{"compound": "orthorhombic sodium copper chromium fluoride Na2CuCrF7", "space_group": "Imma, #74", "method": "PBE+U", "largest atomic spin magnetic moment [Bohr magnetons]": 2.920}
{"compound": "RuCoSi2", "space_group": "P21", "method": "GGA-PBE", "largest atomic spin magnetic moment [Bohr magnetons]": 0.682}